First-principles data

Within HSE06, a (100)-oriented GaPd2SrSi surface (P4/nmm, No. 129) (slab thickness = 8.6 Å) (remark: doubtful: it includes the strain energy of another functional's geometry) is found to have a surface energy of 0.9 J/m². Within SevenNet-l3i5 (machine-learned potential), CaHf3N4 (P63/mmc) is found to have an elastic constant C44 of 85.56 GPa and a Poisson's ratio (Hill average) of 0.294. Within r²SCAN, Nb4B2SnAs (P-6m2, No. 187) is found to have a lattice constant a of 3.348 Å, a lattice constant c of 12.93 Å, a density of 7.766 g/cm³, a mean distance to the nearest neighbour of 2.407 Å and a shortest distance between two atoms of 2.266 Å. Pb substituting for Sn in Ag2ZnSnS2Te2 (Fmm2) (1 in 4) was studied in r²SCAN, where its lattice constant a equals 7.996 Å, its lattice constant b equals 8.675 Å, its lattice constant c equals 12.62 Å, its mean distance from the doped site to its 4 nearest neighbours equals 2.837 Å and its change in volume per atom equals 0.288 %. Within PBEsol, a Sb-on-Pb substitution (site 1 of 2) in SnPb3Se4 (Pmn21, No. 31) (substitution level 1/12) (remark: doubtful) is found to have a substitution energy of 0.9 eV. Zn substituting for Nb in WC-type NbN (P-6m2) (12.5% Zn) was studied in LDA, where its density of states within about 0.4 eV of the Fermi level equals 0.413 states/eV per atom. A (110)-oriented slab of RhMg2 (thickness of about 11 Å, with substitution of the outermost Mg by Ti) was studied in PBEsol, where its work function equals 4.4 eV. a (110)-oriented AlZnPtRu surface (F-43m, No. 216) (slab thickness = 12.7 Å) was studied in r²SCAN, where its mean distance to the nearest neighbour equals 2.575 Å, its distance between the film's outermost nuclei equals 10.94 Å and its shortest distance between two atoms equals 2.539 Å. Within Stillinger-Weber (force field), ordered Cd0.75Hg0.25Se (Pmc21, No. 26) is found to have a volume of 28 Å³ per atom. a (010)-oriented HgCu2GeS3Te surface (Cm, No. 8) (slab thickness = 4.0 Å) was studied in PBEsol, where its surface energy equals 0.4 J/m². a (100)-oriented Ga2Zn2Y surface (I4/mmm, No. 139) (slab thickness = 6.1 Å) was studied in PBEsol (remark: doubtful: the cells may differ in a second way, such as a distortion that only some of them made, so their differences needn't come from the stated change), where its surface energy equals 1.2 J/m². Fe2Mn2ScLuC4 (C2, No. 5) was studied in r²SCAN, where its density of states within about 0.4 eV of the Fermi level equals 0.506 states/eV per atom and its energy of mixing from LuScMn4C4 and LuScFe4C4 in the F222 structure equals -15.38 meV/atom. Within PBEsol, a (100)-oriented Pd6MnV2 surface (C2/m, No. 12) (slab thickness = 8.1 Å) (remark: doubtful) is found to have a magnetic moment of 0.1 μB per atom. A neutral H interstitial defect in Bi3SbS2Te4 (P1, No. 1) (30-atom supercell, referenced to the pure elements) was studied in rVV10, where its formation energy equals 0.7 eV. Co3Mn (P-6m2, No. 187) was studied in PET-OMat-S (machine-learned potential) (remark: without LO-TO splitting), where its highest zone-center phonon equals 262 cm⁻¹. Within PBEsol, a (111)-oriented L12 SnNi3 surface (Pm-3m, No. 221) (slab thickness = 4.2 Å) is found to have a surface energy of 1.6 J/m². A neutral Se monovacancy (site 2 of 5) in ordered Hg0.4Zn0.6Se (Cm, No. 8) (30-atom supercell) was studied in HSE06, where its mean outward shift of the defect site's first shell of neighbours equals -0.379 Å and its largest shift of a host atom equals 0.647 Å. Au7Ag5 (C2/m) was studied in PBEsol, where its bulk modulus equals 151 GPa. a (100)-oriented CoScC2 surface (P4/nmm, No. 129) (slab thickness = 8.3 Å) was studied in HISS, where its density of states within about 0.2 eV of the Fermi level equals 0.128 states/eV per atom. A Sn-on-Ti substitution (14-fold site) in Ti4GeN2 (Cmcm, No. 63) (substitution level 1/24) was studied in PBEsol, where its density of states within about 0.4 eV of the Fermi level equals 0.507 states/eV per atom. Within HSE06, a neutral Mg-on-Cd antisite (site 2 of 2) in Mg3Cd2Zn3S8 (Pm) (32-atom cell, from the pure elements) (remark: doubtful: it includes the strain energy of another functional's geometry) is found to have a formation energy of -1.7 eV. Within r²SCAN, Co7PdSi2Ge2 (Pm, No. 6) is found to have a density of states within about 0.4 eV of the Fermi level of 0.618 states/eV per atom, a spin polarisation near the Fermi level of -41.17 % and a largest spin moment on one atom of 1.283 μB. A sheet of Nb3Se2 (I4/mmm) (1 layer) was studied in rVV10, where its formation energy equals -0.5 eV per atom. SnGaIrCa (Cmc21, No. 36) was studied in PET-OMAD-S (machine-learned potential), where its volume equals 20 Å³ per atom. Within HSE06, AuPdSrAsSb (P4/nmm, No. 129) is found to have a density of states within about 0.4 eV of the Fermi level of 0.339 states/eV per atom. a (100)-oriented AlAg3La surface (I4mm, No. 107) (slab thickness = 8.6 Å) was studied in LDA (remark: doubtful), where its density of states within about 0.2 eV of the Fermi level equals 0.618 states/eV per atom. Within EAM (force field), Pt7Au2 (P-31m) is found to have a volume of 16 Å³ per atom. Within HSE06+D3(BJ), a sheet of UO2F2 (R-3m) (1 layer) is found to have a calculated band gap of 5.1 eV. Within MS0, a neutral Ti monovacancy (next to 8 Ni and 6 Ti) in Ni2MoTi3 (P4/mmm, No. 123) (24-atom supercell, referenced to the pure elements) (remark: doubtful: it includes the strain energy of another functional's geometry) is found to have a formation energy of 2.4 eV. Within PBEsol, an O-on-N substitution (site 2 of 3) in Nb6CN5 (P-6m2, No. 187) (substitution level 1/20) is found to have a density of states within about 0.4 eV of the Fermi level of 0.251 states/eV per atom. Within PBEsol, substitutional Ta in fcc Cu (substitution level 1/27) is found to have a density of states within about 0.4 eV of the Fermi level of 0.440 states/eV per atom. Within LDA, a (010)-oriented SnIn2TeO8 surface (Cmmm, No. 65) (slab thickness = 3.5 Å) is found to have an ionization energy of 6.8 eV.